First-principles data

r²SCAN gives Pd4ZnAg2 (space group Immm) (on the lattice of Pd4Ag2Hg) an average nearest-neighbour interatomic distance of 2.777 angstrom and an average nearest-neighbor distance at the 12-coordinate Zn site of 2.814 angstrom. PBEsol predicts that SnSc2CdO6 (space group R3) (constrained to the MgSc2SnO6 lattice) has an average nearest-neighbour interatomic distance of 2.026 angstrom and an average nearest-neighbor distance at the 6-coordinate Cd site of 2.289 angstrom. r²SCAN predicts that Ti2CuSb3 (space group P-4m2) (+3.6% shear, axes [100] and [001]) has an average nearest-neighbour interatomic distance of 2.773 angstrom, a shortest Sb–neighbor distance in the first coordination shell of 2.671 angstrom and a distance from Sb to its farthest first-shell neighbor of 3.000 angstrom. r²SCAN gives W7Nb (space group P4/mmm) (uniaxial ε_[110] = +3.6%, ε_⊥ = 0) an average nearest-neighbour interatomic distance of 2.785 angstrom, a shortest W–neighbor distance in the first coordination shell of 2.781 angstrom and a distance from W to its farthest first-shell neighbor of 2.797 angstrom. r²SCAN gives NbZrCAs (space group P-3m1) (+2.4% biaxial strain in (10-10), no Poisson relaxation) an average nearest-neighbour interatomic distance of 2.417 angstrom, a shortest Nb–neighbor distance in the first coordination shell of 2.264 angstrom and a distance from Nb to its farthest first-shell neighbor of 2.315 angstrom. r²SCAN predicts that TiGa7 (space group Fm-3m) (on the lattice of TiAl7) has an average nearest-neighbour interatomic distance of 2.821 angstrom and an average nearest-neighbor distance at the 12-coordinate Ga site of 2.821 angstrom. r²SCAN gives NbAs (space group I4_1md) (uniaxial ε_[110] = -2.25%, ε_⊥ = 0) an average nearest-neighbour interatomic distance of 2.581 angstrom, a shortest As–neighbor distance in the first coordination shell of 2.581 angstrom and a distance from As to its farthest first-shell neighbor of 2.632 angstrom. r²SCAN predicts that Sc4BiSe3 (space group Pmmm) (+2.4% uniaxial strain along [010], other dimensions held) has an average nearest-neighbour interatomic distance of 2.761 angstrom, a shortest Bi–neighbor distance in the first coordination shell of 2.884 angstrom and a distance from Bi to its farthest first-shell neighbor of 2.932 angstrom.